First-principles data

formula  space group  system  theory  result  observed
cubic LaZrN2  Fd-3m, No. 227  -  r2SCAN, from the optical spectrum  plasma energy of the free electrons 4.67 eV  -
rhombohedral AgTaO3  R-3c, No. 167  -  HSEsol  calculated least direct gap 3.42 eV; density 9.47 g/cm³; energy above competing phases 4 meV/atom  AgTaO3 (perovskite type): density 9.244 g/cm³ (X-ray cell volume)
cubic Y2NiRh  Fm-3m, No. 225  -  DFT (PBEsol)  magnetic moment 0.00 μB per atom  -
monoclinic IrAl4  C2/m, No. 12  wavelength: 633, thickness: 10  r2SCAN meta-GGA  yellowness b* 0.0; chroma C* 2; share of sunlight that a flat surface absorbs 44 %; transmittance of daylight through a film 10 nm thick 27 %; width of the hyperbolic range of photon energy 0.32 eV; contrast of the reflectance between polarisations at 633 nm 24 points  -
tetragonal AlCH  P4/nmm, No. 129  -  r2SCAN+rVV10  magnetic moment 0.00 μB per atom  -
orthorhombic YScGaSbO7  Imma, No. 74  -  r2SCAN meta-GGA  magnetic moment 0.00 μB per atom  -
Ba2ReH7  Fmm2  -  r2SCAN meta-GGA  density 5.38 g/cm³; energy above competing phases -41 meV/atom; cohesive energy 3.29 eV/atom  -
monoclinic Li2Sr4(O2)5  C2/m, No. 12  -  r2SCANh  magnetic moment 0.00 μB per atom  -
trigonal KLaCd2Te2S2  P-3m1, No. 164  -  r2SCAN+rVV10  shear modulus 15 GPa; Young's modulus 40 GPa  -
BeSiO3  R-3c  temperature: 300  r2SCAN meta-GGA  lattice thermal conductivity along c at 300 K by the Boltzmann equation in r2SCAN 19.97 W/(m K)  -
hexagonal Ru7B3  P63mc, No. 186  -  r2SCAN meta-GGA  mean linear thermal expansion at 300 K in the full quasi-harmonic approximation by r2SCAN 6.5 10⁻⁶/K; share of the positive part of the expansion at 300 K that modes with a negative Grüneisen parameter cancel, by r2SCAN 0.00 %; mismatch between 8 × 10⁻⁶/K and the mean linear thermal expansion from 300 to 1000 K by r2SCAN 0.9 10⁻⁶/K  -
cubic SrLaNi2O6(100) surface  Fm-3m, No. 225  -  r2SCAN meta-GGA  surface energy 1.33 J/m²  -